{"formula": "AlFeMn2Nb2", "sg": "Cmcm", "xc": "MS1", "remark": "doubtful: it includes the strain energy of another functional's geometry", "mixing energy relative to Nb2Mn3Al and Nb2Fe3Al in the P63/mmc structure [meV atom⁻¹]": -25.44}